Computed values

According to rev-vdW-DF2, the SiH₂CH₃ adsorbate on the NiSi(111) slab with mixed Ni–Si termination and a pre-existing adlayer of 8.6 CO units per nm² (surface cell area 1.16 nm²) (remark: the surface itself rearranges; the layer rearranges into a higher form than its reference, and a lower one may exist) has a nearest-neighbor distance from adsorbate Si to surface Si of 2.39 Å, a length of the C–H bond in the adsorbed state of 1.10 Å, a length of the C–Si bond in the adsorbed state of 1.87 Å and a longest silicon-hydrogen bond length in the adsorbate of 1.50 Å.

At the rev-vdW-DF2 level, SiHI₂ on Ni-terminated δ-Ni₂Si(100) (b < a < c setting) with 13.4 Si nm⁻² preadsorbed (surface cell area 1.05 nm²) (remark: the surface itself rearranges) shows a nearest-neighbor distance from adsorbate Si to surface Si of 2.35 Å, a longest iodine-silicon bond length in the adsorbate of 2.49 Å and a length of the Si–H bond in the adsorbed state of 1.49 Å.